Simulation summary

According to SCAN+rVV10, a neutral Se-site vacancy (V(Se)) (next to 2 Al and 1 P) in monoclinic AlPSe₃ (space group #12) (30-atom supercell) (remark: doubtful: the moment doesn't fit the electron count, so bands are partly filled on this k-mesh) has a net spin moment of the cell of 1 μB and a largest spin moment on one atom of 0.344 μB.

According to DFT (r2SCAN), a neutral Al-site vacancy (V(Al)) (next to 8 Ag and 4 Al) in monoclinic Ag₆Al₅ (space group #8) (33-atom host supercell, Al-rich regime) has a formation energy of 0.54 eV.

At the DFT-PBEsol level, a Sb-for-As substitution (Sb(As)) in rhombohedral ordered AlP₀.₅As₀.₅ (space group #166) (dopant: Sb, 25%) shows a density of states within about 0.4 eV of the Fermi level of 0.292 states/eV per atom.

At the DFT (r2SCAN) level, a neutral Hg-site vacancy (V(Hg)) in cubic NaBaHgSb (space group #216) (32-atom supercell, referenced to the pure elements) shows a formation energy of 0.27 eV.